{"compound": "a bilayer of MoSSe (Se-Mo-S from the bottom) on WSe2 in AbA BcB stacking", "system": "sites lettered from the bottom, anions in capitals, strained to a common lattice", "method": "rev-vdW-DF2", "remark": "not checked against measurements", "valence band edge E_v relative to the vacuum above the top surface [eV]": -6.041, "conduction band edge E_c relative to the vacuum level on the upper side [eV]": -4.762}